DFT results

A (101) slab of tetragonal SrCa2Au3 (P4/mmm, tetragonal) (slab thickness = 6.9 Å) was studied in r2SCAN, where its DOS within ~0.2 eV of EF equals 0.514 states/eV per atom.
Cl substituting for O in CmO2 (Fm-3m) (1 in 16) was studied in LDA+U, where its total spin magnetic moment of the cell equals 49 Bohr magnetons and its maximum atom-resolved spin moment equals 6.452 Bohr magnetons.
Within r2SCAN, the (10-10) surface of KSrBi (P63/mmc) (15.3 Å film) (remark: doubtful) is found to have a WF of 3.6 eV.
Within r2SCAN+SOC, a (110) film of YbIr (about 12 Å thick, with Ag for the outermost Ir) (remark: 4f levels left out) is found to have a calculated band gap of 0.0 eV.